First-principles data

As measured, CaZn2 (Imma) has a formation enthalpy of -22.5 kcal/mol (298 K). Calculations on CaZn2 [Imma, orthorhombic] with SCAN (remark: doubtful: it includes the strain energy of another functional's geometry) yield a formation energy from the elements of -0.35 eV/atom.
Calculations on SiGeO4 [Cmmm, orthorhombic] with DFT-PBE yield a formation energy from the elements of -2.04 eV/atom.
Calculations on SiPbN2F2 [Cmmm] with r2SCAN+D3(BJ) (remark: doubtful: it includes the strain energy of another functional's geometry) yield a formation energy from the elements of -0.91 eV/atom.
Calculations on IrCuAl3 [P3m1, trigonal] with DFT-PBE (remark: doubtful: it includes the strain energy of another functional's geometry) yield a formation energy from the elements of -0.57 eV/atom.
Calculations on HfTiMoN3 [P3m1] with DFT-r2SCAN (remark: doubtful: it includes the strain energy of another functional's geometry) yield a formation energy from the elements of -1.38 eV/atom.
With DFT-PBEsol, we obtain for Ba2SnTiO6 [Amm2, orthorhombic] a formation energy from the elements of -2.80 eV/atom.
Calculations on SiTa [I-4m2] with PET-OMAD-S (machine-learned potential) yield a formation energy from the elements of 0.09 eV/atom.
Calculations on Co2NiSi6 [Cmmm, orthorhombic] with DFT-PBEsol yield a formation energy from the elements of -0.57 eV/atom.
With SevenNet-l3i5 (machine-learned potential), we obtain for Sr4PtO6 [R-3c, rhombohedral] a formation energy from the elements of -2.24 eV/atom.
With PET-MAD-S 1.6+D3(BJ) (machine-learned potential), we obtain for InSbSeTe2 [R3m, rhombohedral] a formation energy from the elements of -0.35 eV/atom.
Calculations on WHfCSi [R3m, rhombohedral] with DFT-r2SCAN yield a formation energy from the elements of -0.32 eV/atom.
With DFT-PBE, we obtain for Cs2PbZnBr6 [P4/mmm, tetragonal] (remark: doubtful: it includes the strain energy of another functional's geometry) a formation energy from the elements of -1.43 eV/atom.